DFT results

Task: estimate the r2SCAN+SOC result for a neutral phosphorus vacancy defect (site 1 of 2) in Y8P3S4 (C2/m) (30-atom cell, from the pure elements).
Answer: formation energy 4.2 eV